First-principles data

The zirconium-yttrium pair (Zr_La–Y_La) in hexagonal La2O3 (q = 0, S = 1/2, approximate Cs symmetry) was studied in HSE06 hybrid DFT (remark: this charge is never the stable one), where its spin population summed over all La atoms equals 0.35 electrons, its spin population summed over all O atoms equals 0.47 electrons, its spin population summed over all Y atoms equals 0.00 electrons and its spin population summed over all Zr atoms equals 0.18 electrons.